Computed values

Calculations on the (100) surface of CoSb2-type RhP2 (15.8 Å slab) with DFT-r2SCAN yield a valence band maximum below the vacuum level of 5.35 eV.
With DFT-r2SCAN, we obtain for a neutral titanium vacancy (V_Ti) (site 2 of 3) in ZrTi5C6 (space group P4/mmm) (cell size N_atoms = 48) an electronic density of states near the Fermi level (within about 0.4 eV) of 0.193 states/eV per atom.
Calculations on Fr2NaAsBr6 (space group Fm-3m) with DFT-PBEsol yield a C44 of 7.95 GPa, a Voigt-Reuss-Hill Poisson ratio ν_VRH of 0.271, a longitudinal wave speed c_L in a polycrystal of 2.504 km s⁻¹, a shear sound speed (polycrystalline) of 1.403 km s⁻¹ and a Debye temperature derived from elastic moduli of 143.8 K.
Calculations on S substituting for I in AuI (space group Cmcm) (1 in 16) with PBEsol+D3(BJ) (remark: doubtful: it includes the strain energy of another functional's geometry) yield a substitution energy of 1.08 eV.
Calculations on a neutral selenium antisite on the sulfur site (Se_S) in ordered HfS0.5Se1.5 (space group P3m1) (24-atom cell, chemical potentials of the pure elements) with rev-vdW-DF2 yield an E_f of 0.57 eV.
With DFT-PBEsol, we obtain for PtAl4Ge (space group P4/mmm) a formation energy per atom of -0.46 eV per atom.
With DFT-r2SCAN, we obtain for a neutral manganese vacancy (V_Mn) in Nb6MnAl (space group Pm-3) (cell size N_atoms = 32) an electronic density of states near the Fermi level (within about 0.4 eV) of 0.835 states/eV per atom.
With DFT-PBEsol, we obtain for a neutral selenium vacancy (V_Se) (site 1 of 3) in Cd5ZnS3Se3 (space group R3) (cell size N_atoms = 24) a calculated width of the largest electronic gap close to E_F of 1.024 eV and a calculated ε(lowest unoccupied) − ε(highest occupied) of 1.024 eV.
Calculations on a neutral fluorine vacancy (V_F) (1-fold site) in BaAg2TiF8 (space group P2/m) (cell size N_atoms = 36) with HISS yield a calculated ε(lowest unoccupied) − ε(highest occupied) of 2.877 eV, a net spin magnetic moment per cell of 1 μ_B and a largest single-site spin moment (m_max) of 0.782 μ_B.
Calculations on copper replacing silver (Cu_Ag) in SrAu2Ag2 (space group I4/mmm) (substitution level 1/10) with BEEF-vdW yield a substitution energy of 0.28 eV.
With DFT-HSE06, we obtain for a neutral As-on-Ga antisite (site 3 of 5) in Ga5AlAs3Sb3 (space group P3m1) (48-atom cell) a calculated ε(lowest unoccupied) − ε(highest occupied) of 0.000 eV.
With mBEEF, we obtain for a neutral germanium vacancy (V_Ge) in CaCo2SiGe (space group I4mm) (25-atom cell, chemical potentials of the pure elements) (remark: doubtful: it includes the strain energy of another functional's geometry) an E_f of 3.54 eV.
With DFT-r2SCAN, we obtain for the (11-20) surface of NiAg2Al5 (space group R3m) (7.1 Å film) (remark: doubtful: it includes the strain energy of another functional's geometry) a surface energy σ of 1.11 J m-2.
With DFT (LDA), we obtain for MgSbSe2I (space group C2/m) (remark: doubtful: it includes the strain energy of another functional's geometry) a formation energy per atom of -0.80 eV per atom.
With DFT-r2SCAN, we obtain for aluminum replacing germanium (Al_Ge) in K4Au7Ge2 (space group R-3m) (substitution level 1/4) a substitution energy of -0.19 eV.
Calculations on a neutral selenium vacancy (V_Se) (site 1 of 3) in Zn3Se2Te (space group C222) (24-atom cell, chemical potentials of the pure elements) with optB88-vdW (remark: doubtful: it includes the strain energy of another functional's geometry) yield an E_f of 3.81 eV.
With DFT-HSE06, we obtain for the (11-20) surface of Ga4BP5 (space group R3m) (7.4 Å slab) a valence band maximum below the vacuum level of 5.82 eV.
With MACE-MPA-0 (machine-learned potential), we obtain for a neutral chromium antisite on the nickel site (Cr_Ni) in NiCr2Te4 (space group I41/amd) (28-atom cell, chemical potentials of the pure elements) an E_f of 0.79 eV.
With DFT-PBEsol, we obtain for the (001) surface of Rh4InSe8 (space group F-43m) (10.5 Å slab) a surface energy σ of 0.41 J m-2.
With r2SCAN+rVV10, we obtain for silver replacing copper (Ag_Cu) in Ca3Ni4Cu4 (space group I-42m) (substitution level 1/12) an electronic density of states near the Fermi level (within about 0.4 eV) of 0.645 states/eV per atom.
Calculations on the (110) surface of MnAuAg (space group I4mm) (7.1 Å film) with DFT-HSE06 (remark: doubtful: it includes the strain energy of another functional's geometry) yield a surface energy σ of 0.90 J m-2.
Calculations on a neutral C interstitial in Y8CP3Se3 (space group R-3m) (30-atom cell, from the pure elements) with PET-MAD-S 1.6 (machine-learned potential) yield an E_f of -0.50 eV.
With DFT-HSE06, we obtain for a neutral fluorine interstitial (F_i) in CsRbHgF6 (space group P3m1) (cell size N_atoms = 27) (remark: doubtful: the cells may differ in a second way, such as a distortion that only some of them made, so their differences needn't come from the stated change) an electronic density of states near the Fermi level (within about 0.4 eV) of 0.287 states/eV per atom.
Calculations on a (001) film of TiGe (~9 Å thick, outermost Ti replaced by Hf) with WC yield an electronic density of states near the Fermi level (within about 0.2 eV) of 0.379 states/eV per atom.